Calculated properties

formula, theory, volume expansion per unit boundary area [Å], specific grain boundary resistance [fΩ m²]
Ru (101̄3) grain boundary with O at interstitial site 1, DFT (r2SCAN), 0.447, 0.588
O-doped Mo Σ3(112) grain boundary (interstitial sites 1 and 3 both occupied), DFT (r2SCAN), 1.14, 2.954
Ru (112̄2) grain boundary with C segregated to interstitial sites 1 and 2, DFT (r2SCAN), 0.554, 0.657
"Σ27(115) grain boundary in Cu with its roomy atom taken out and S for its tight atom, in a 2-fold cell", DFT (r2SCAN), 0.937, 0.497
Σ9(114) boundary in tungsten with fluorine segregated to interstitial site 1, DFT (r2SCAN), 0.672, 1.843
a Σ5(310) grain boundary in Mo with O in hole 1 and O in hole 3 and C for its tight atom, DFT (r2SCAN), 1.84, 1.968
Σ5(310) Mo GB co-doped with C (interstitial position 1) and S (both open and compact substitutional positions) in a cell 3 times the base size, DFT (r2SCAN), 1.11, 1.253
a Σ5 twist (100) grain boundary in Cu with C in hole 2, DFT (r2SCAN), 0.504, 0.566
Σ9(221) boundary in copper with oxygen segregated to interstitial site 1, DFT (r2SCAN), 0.449, 0.825
Σ5(310) Rh tilt boundary decorated with Cl at the open substitutional site, DFT (r2SCAN), 1.27, 0.759
a Σ3(111) grain boundary in W with Cl in hole 1, DFT (r2SCAN), 0.837, 1.668
Σ9(114) grain boundary in Mo with S at interstitial site 1 and S substituted at the tight site, DFT (r2SCAN), 1.68, 1.440